[MACE-MPA-0 (machine-learned potential)] Zn3HgS2Se2 (C2): polycrystalline transverse sound velocity = 2.089 km/s, elastic-constant Debye temperature TD = 243.2 K
[DFT-PBEsol] SiSeS (I212121, No. 24): polycrystalline transverse sound velocity = 2.305 km/s, elastic-constant Debye temperature TD = 264.7 K
[PET-OMAD-S (machine-learned potential)] Zn4Pd2La3Ca (C2, No. 5): polycrystalline transverse sound velocity = 1.696 km/s, elastic-constant Debye temperature TD = 203.0 K
[DFT (LDA)] HgCs2ClBr3 (Immm, No. 71): polycrystalline transverse sound velocity = 1.126 km/s, elastic-constant Debye temperature TD = 115.1 K